Simulation summary

Calculations on an O atom (neighbours In at 2.00 Å (which has 5 O), In at 2.05 Å (5 O), In at 2.11 Å (6 O)) in amorphous indium gallium zinc oxide with an atomic ratio of In:Ga:Zn = 2:1:1 (sample 5, generated by quenching, no defect introduced, smeared by 1 eV, energy axis anchored to the peak position measured for ZnO) with r2SCAN with half a core hole (remark: not checked against measurements; a learned potential made the glass) yield a peak absorption cross section at the oxygen K edge (1st peak out of 2) of 0.99 Mb and an O K-edge XANES peak height (absolute cross section, 2nd of 2 peaks) of 0.98 Mb. Calculations on a ferroelectric Pca2_1 Hf₀.₅Zr₀.₅O₂(001) film sandwiched between Ag(110) electrodes under short-circuit conditions (monodomain ordered-alloy ferroelectric 8 cation layers thick, fcc Ag constrained to its in-plane lattice, abrupt interfaces, polarization with respect to Fm-3m fluorite) with TASK on r2SCAN+rVV10 geometries (remark: the same calculation in r2SCAN+rVV10 missed its lab check; the electrode is strained by up to 6.8%; an electrode reconstructed; includes any change in the interface's bonding) yield a Φn(P away from electrode) − Φn(P toward electrode) of 0.51 eV. Calculations on Mg on Al's site next to Mg on Al's site in wurtzite AlN (P63mc) (charge -1, spin 1/2, about Cs symmetry, nucleus: N with 4 Al at 1.88 to 1.90 Å, 2.94 Å from the atom with the most spin, mean of 2 alike) with HSE06 yield a nitrogen-14 hyperfine interaction tensor eigenvalue closest to zero of -0.25 MHz, a nitrogen-14 hyperfine interaction tensor eigenvalue with the middle absolute value of -0.28 MHz, a ¹⁴N HFC tensor principal value of greatest magnitude of 4.49 MHz and a core-polarization contribution to the ¹⁴N isotropic hyperfine coupling constant of -1.43 MHz. Calculations on AlHI₂* on Al-terminated Ni₂Al₃(101̄1) with rev-vdW-DF2 yield a shortest aluminum-aluminum bond from adsorbate to surface of 2.54 Å, a nearest surface Al distance from adsorbate I of 2.78 Å, an adsorbate Al–H bond length of 1.59 Å and an adsorbate Al–I bond length of 2.74 Å. With LAK on r2SCAN geometries, we obtain for an O atom (bonded to 2 Ga and 1 Zn; 2.98 Å from the defect) at an O vacancy (charge +2; the missing O was bonded to 2 Ga and 1 Zn; nearest metals Zn at 1.9 Å, Ga at 1.9 Å, Ga at 3.0 Å, Zn at 3.3 Å and Ga at 3.5 Å) in amorphous Ga-Zn-O with Ga:Zn = 2:1 (remark: such values missed their lab check; a learned potential made the glass) a ¹⁷O quadrupolar coupling constant C_Q of 3.06 MHz. With PBEsol, we obtain for diffusion of the Si self-interstitial along the coincidence interface of C54 TiSi2(001) with Ti-terminated TiN(111) (surface unit cell ratio 7:19, rotation angle 4.2°, TiN strain -3.1% and -3.6%, axis convention a < b < c) (remark: the same calculation in r2SCAN missed its lab check; an idealized interface; not relaxed in its magnetic state; may depend on the cell's width; the interface was relaxed in a higher electronic state) a migration energy barrier in the [110] direction of 1.17 eV, an in-plane diffusion barrier ⊥ [110] of 1.17 eV, a minimum migration barrier over directions, relative to the bulk value of 1.07 eV and a migration barrier in the easiest direction minus the bulk's, plus the segregation energy of -1.31 eV. Calculations on Cl on C's site next to Si on C's site in 4H-SiC (P63mc) (4H polytype, charge +2, spin 1/2, on the hexagonal site of C and the quasi-cubic site of C, about Cs symmetry) with HSE06 yield a summed spin population Σρ(C) of 0.27 electrons, a summed spin population Σρ(Cl) of 0.02 electrons and a summed spin population Σρ(Si) of 0.71 electrons. With transition-state theory on RPBE//r2SCAN+rVV10, we obtain for the ligand transfer F* + SiCl3(CH3) → Cl* + SiFCl2(CH3), which hands Cl to a top Si atom (originally bonded to 3 O and 1 F) on a-SiO₂ with 4.1 F/nm² (periodic surface cell, 1.45 nm² in area) (remark: r2SCAN+rVV10 missed its lab check on barriers; one patch of a glass that a learned potential made; the surface is metastable, as it has a lower form) a log10 of the rate per vacant site in s⁻¹ for barrier crossing from the gas phase, 1 Torr and 150 °C of -28.4, a log10 of the rate per vacant site in s⁻¹ for barrier crossing from the gas phase, 1 Torr and 250 °C of -22.9 and a log10 of the rate per vacant site in s⁻¹ for barrier crossing from the gas phase, 1 Torr and 350 °C of -19.1. With LAK on r2SCAN geometries, we obtain for an In atom (neighbours O at 2.09, 2.17, 2.19 and 2.22 Å; H at 1.74 Å; nearest metal In at 3.27 Å; 1.74 Å from the defect) at interstitial H (charge -1; as H on metal; nearest metals In at 1.7 Å, In at 2.0 Å, In at 3.1 Å, In at 3.5 Å and Ga at 3.7 Å) in amorphous indium gallium zinc oxide with an atomic ratio of In:Ga:Zn = 10:1:1 (remark: such values missed their lab check, which had only other elements; a learned potential made the glass; usually not the lowest form at this charge) a ¹¹⁵In quadrupolar coupling constant C_Q of -277 MHz and an EFG tensor asymmetry of 0.23. Calculations on near-interface O vacancy in HfO₂/GaN(0001) (interface 2, GaN (0001̄) (N face)/amorphous HfO₂, d = 1.9 Å into the HfO₂, site bonded to 2 Hf atoms) with HISS (remark: one site in one model; one charge is only metastable; the glass itself may hold the carrier; a nearby site is lower; a lower state of another sort isn't counted; includes a wider rearrangement of the stack; not converged with the cell's size; a lower structure may be missing; the same calculation in HSE06 missed its lab check) yield a (+2/+1) charge transition level above the VBM of GaN of 4.40 eV. Calculations on an O atom (bonded to 4 Zn; 3.13 Å from the defect) at an O vacancy (charge 0; the missing O was bonded to 1 In and 3 Zn; nearest metals In at 2.1 Å, Zn at 2.2 Å, Zn at 2.5 Å, Zn at 2.7 Å and Zn at 3.1 Å) in amorphous In-Zn-O with In:Zn = 1:5 with r2SCAN (remark: such values missed their lab check; a learned potential made the glass; it may ionize in a larger cell; the sign means little, as η is near 1) yield a ¹⁷O quadrupolar coupling constant C_Q of -2.27 MHz and an EFG tensor asymmetry of 0.93. With HSE06, we obtain for a regular O atom near the interface of SiO2 on Si0.75Ge0.25(001) strained to Si (0.5 Å into the amorphous SiO2 from interface 1, total charge +1, reaction: H in a bond of the channel → H on the interface's O) (remark: one path at one site in one model; the reactants have a lower arrangement; not checked against measurements) a barrier for the forward reaction of 1.43 eV and an energy of reaction (final minus initial state) of 0.07 eV. Calculations on aqueous Si-O scission with HF as the etching species (Si(OH)F₂-OSiH₃ cluster for SiO₂) (without additional explicit water molecules, etchant 1 mol L⁻¹, associative route) with DLPNO-CCSD(T)/CBS//B3LYP-D4 plus ωB97M-V/SMD solvation (remark: this method missed its lab check) yield a Gibbs free energy of association of the separated reactants into the reactant complex at 25 °C of 10.5 kJ mol⁻¹, a first transition-state free energy with respect to infinitely separated reactants (silicon–fluorine bond formation and hydrogen transfer, 25 °C) of 107.5 kJ mol⁻¹, a Gibbs free energy of the first intermediate (adduct) relative to the separated reactants at 25 °C of 6.7 kJ mol⁻¹, a relative Gibbs energy of TS2 (hydrogen transfer, 25 °C, separated reactants as zero) of 102.7 kJ mol⁻¹, a relative free energy at 25 °C of the adduct formed as the second intermediate, with the sum of the isolated reactants set to zero of 23.8 kJ mol⁻¹ and a ΔG(separated reactants → product complex) at 25 °C of 2.4 kJ mol⁻¹. Calculations on the C atom at the Σ3 twist boundary on the (110) plane of bcc W (0.85 nm² per solute atom) with PBEsol (remark: the same calculation in r2SCAN missed its lab check) yield a minimum segregation energy over all sites, relative to an interstitial site in bulk W (negative if bound) of -1.57 eV. Calculations on F on N's site next to Ge on Ga's site in wurtzite GaN (P63mc) (net spin 1 μB at charge +2 and 0 μB at charge +1) with r2SCAN (remark: one charge is never the lowest (negative U); the pair isn't bound at some charges; such values missed their lab check) yield an E(q = +2, Req of q = +1) − E(q = +2, Req of q = +2) of 0.91 eV, a Huang-Rhys parameter for charge state +2, from the relaxed geometry of charge state +1 of 27, an accepting-mode phonon energy ħΩ for charge state +2, along the +2/+1 configuration coordinate of 30 meV, an E(q = +1, Req of q = +2) − E(q = +1, Req of q = +1) of 0.93 eV, a Huang-Rhys parameter for charge state +1, from the relaxed geometry of charge state +2 of 27 and an accepting-mode phonon energy ħΩ for charge state +1, along the +2/+1 configuration coordinate of 31 meV. With PBE0-D3(BJ)//ωB97X-D3(BJ), we obtain for the gas-phase dissociative ionization e⁻ + PdCl2(tmeda) → PdCl2⁺ + tmeda + 2 e⁻ (tmeda: tetramethylethylenediamine) (remark: not checked against measurements) an Eth (thermochemical, 0 K) of 13.40 eV. Calculations on the complex formed by Zr substituting for Al and La substituting for Al in alpha-alumina (charge -1, spin 1, about C1 symmetry, nucleus: La with 8 O at 2.16 to 3.06 Å, part of the defect, 2.79 Å from the atom with the most spin) with HSE06 (remark: hardly checked against measurements for such a metal; the orbital term is left out, and may be large; the isotropic part lacks core polarization) yield an isotropic part of the ¹³⁹La hyperfine tensor of 46.1 MHz and an axial component T of the ¹³⁹La A-tensor (A∥ = a_iso + 2T) of 12.9 MHz. Calculations on an O atom (bonded to 3 Ga; 3.64 Å from the defect) at interstitial H (charge -1; as a hydroxyl; nearest metals Ga at 2.4 Å, Ga at 2.5 Å, Ga at 2.6 Å, Ga at 3.1 Å and Ga at 3.2 Å) in amorphous Ga-Zn oxide (Ga:Zn = 5:1) with LAK on r2SCAN geometries (remark: such values missed their lab check; a learned potential made the glass; metals trap two of the electrons; includes a lasting rearrangement of the glass) yield a ¹⁷O quadrupolar coupling constant C_Q of 6.72 MHz. With r2SCAN on r2SCAN+rVV10 geometries, we obtain for a C atom (in C3H9Si; bonded to 3 H and Si; one of 3 alike) of reacted SiHMe3 (split into C3H10OSi (with OH from the slab, with no bond to the surface) and H (on Si)) on Si₀.₅Ge₀.₅(100) passivated with OH on the Si end and H on the Ge end of every dimer, switching sides from one dimer to the next in the row (coverage 0.82 × 10¹⁴ cm⁻²) (remark: one random arrangement of the alloy; other products may be lower) a C Bader charge (ground state) of -0.74 e, a Bader charge of C with the core hole (hole charge included) of -1.39 e, a Bader electron gain ΔN of the adsorbate in response to core ionization (overestimates the transferred charge) of 0.09 and a spread of the C 1s initial-state shifts across like atoms (highest minus lowest) of 0.28 eV. Calculations on an O atom (bonded to 3 In; 3.72 Å from the defect) at interstitial H (charge +1; as a hydroxyl; nearest metals In at 2.4 Å, In at 2.6 Å, Zn at 2.8 Å, In at 2.8 Å and In at 2.8 Å) in amorphous In-Zn oxide (In:Zn = 5:1) with HSE06 on r2SCAN geometries (remark: such values missed their lab check; a learned potential made the glass) yield a ¹⁷O quadrupolar coupling constant C_Q of 5.25 MHz. With r2SCAN-D4/SMD//B3LYP-D4, we obtain for the rupture of the Si–N linkage of Si(NH₂)F₂-NHSiH₃, a molecular model of silicon nitride, by HF together with HCl in aqueous medium (associative route in 1 M pre-associated etchant with 3 extra explicit solvent waters) (remark: this method missed its lab check; the change with temperature is unreliable; probably overstates the barrier, as another protonated group would leave first; ωB97M-V's Si-N barriers are far below those from measured etch rates) a log₁₀(k_TST/s⁻¹) per bond (80 °C, [preassociated etchant] = 1 M) of 4.8. With r2SCAN with half a core hole, we obtain for an O atom (neighbours Zn at 1.94 Å (which has 4 O), Zn at 1.95 Å (4 O), Zn at 1.96 Å (4 O), Zn at 2.10 Å (5 O)) in amorphous Ga-Zn-O with Ga:Zn = 1:2 (sample 3, generated by quenching, no defect introduced, smeared by 1 eV, energy axis anchored to the peak position measured for ZnO) (remark: not checked against measurements; a learned potential made the glass) a peak absorption cross section at the oxygen K edge (1st peak out of 2) of 1.42 Mb and an O K-edge XANES peak height (absolute cross section, 2nd of 2 peaks) of 0.51 Mb. With HSE06, we obtain for Zn substituting for Sn in tetragonal rutile tin dioxide (charge 0, spin 1, about C2v symmetry, nucleus: O with 2 Sn at 2.03 Å and 1 Zn at 2.08 Å, 2.92 Å from the atom with the most spin, mean of 2 alike) (remark: a lower, rearranged state exists) a p-orbital spin population in the atom's PAW sphere of 0.026 electrons. With harmonic transition-state theory on r2SCAN+rVV10//rev-vdW-DF2, we obtain for HCN(ad) → CN(ad) + H(ad) on Al/Ir-terminated IrAl(110) precovered with 15.6 × 10¹⁴ Al atoms/cm² (slab area 1.02 × 10⁻¹⁴ cm² per cell) (remark: the same calculation in rev-vdW-DF2 missed its lab check on clean surfaces' barriers; the surface itself rearranges) a log10 of the reverse rate coefficient in s⁻¹ per surface site at 300 °C, for unit coverages of the reacting species of 5.7. With collision-limit rate theory on ωB97M-V//ωB97X-D3(BJ), we obtain for gas-phase ligand exchange between Ti(CH₃)₂Br₂ and Al(CH₃)₃ to form Ti(CH₃)₃Br and Al(CH₃)₂Br (remark: not checked against measurements; no saddle was found, and the real rate may be far lower) a log10 per-collision reaction probability (upper bound, 100 °C, high-pressure limit) of -1.3, a log10 per-collision reaction probability (upper bound, 200 °C, high-pressure limit) of -0.9, a log10 per-collision reaction probability (upper bound, 300 °C, high-pressure limit) of -0.7 and a log10 per-collision reaction probability (upper bound, 400 °C, high-pressure limit) of -0.5. Calculations on vacancy-assisted Zn migration in ditantalum nitride (P3̄1m) (Ta-site species + V_Ta pair, chemical-potential range cut off by elemental precipitation or spontaneous vacancies, stability against other compounds not imposed) with optB86b-vdW on r2SCAN geometries (remark: the same calculation in r2SCAN missed its lab check; diffusion in real samples may be far faster) yield a Q with thermal equilibrium vacancies (Ta-rich limit) of 5.97 eV and a Q with thermal equilibrium vacancies (N-rich limit) of 4.42 eV. Calculations on W substituting for Ni at the Σ3 (111)[1-10] symmetric tilt grain boundary in CsCl-type NiAl (7.04 solute atoms per nm²) with r2SCAN + Landauer transport (remark: this method missed its lab check on pure metals' clean boundaries; may not be converged) yield an added area-specific resistance vs. the undoped boundary of -0.077 fΩ m², a RA of 0.623 fΩ m², a mean reflection coefficient for electrons of 40.2 % and a Landauer conductance per unit cross-sectional area of 0.6453 ×10¹⁵ S/m². Calculations on the reaction Ir(Me-amd)(CO)2* → Ir(CO)2* + Me-amd* on Ir(111) precovered with 6.2 CH3 per nm² (1.61 nm² cell, Me-amd: N,N'-dimethylacetamidinate) with RPBE//rev-vdW-DF2 (remark: a lower path may have been missed; the saddle is mainly another motion than the bond's breaking; the reactant is unbound in this method, so this means little) yield an activation barrier relative to the adsorbed reactant of 1.94 eV. Calculations on the amorphous phase of Ru₃₆Al₂₄O₄₀ (rapidly cooled from the liquid state) with PBEsol (remark: its elements have begun to separate, so it may depend on the cell's size; a learned potential made the glass) yield a density of 6.52 g/cm³. With RPBE//rev-vdW-DF2, we obtain for the reaction CO2* → CO* + O* on Ru(10-15) precovered with 8.9 O per nm² (1.35 nm² cell) (remark: not checked against measurements; the layer rearranges into a higher form than its reference, and a lower one may exist; the search may have missed a lower arrangement of the layer) an energy of reaction with all species adsorbed separately of 0.54 eV. With PBEsol, we obtain for layered hexagonal (held flat) AlN with Ca on 16.7% of the cation sites and Hf on 16.7% of the cation sites (clamped to the wurtzite phase's (0001) plane at 0% biaxial strain, one quasi-random Al32Ca8Hf8N48 cell) (remark: not checked against measurements) a film energy relative to the wurtzite-type film of 272.9 meV per formula unit. Calculations on the wet chemical oxidation of the Ge-Si bond in SiGe (cluster model GeH₂(SiH₃)-SiH₃) by HO₂⁻ in water (4 additional explicit water molecules, 1 M etchant, stepwise oxidation) with LC-ωPBE-D3(BJ)/SMD//B3LYP-D4 (remark: this method missed its lab check) yield a ΔG(separated reactants → product complex) at 25 °C of -410.5 kJ mol⁻¹.